We ran DFT-PBE on Ge2Bi2Te5 (Cm) (+2% biaxial strain in the (100) plane) (remark: doubtful: the gap is so narrow that the bands may be inverted) and found that its directionally averaged hole effective mass (harmonic mean) is 0.402 m_0.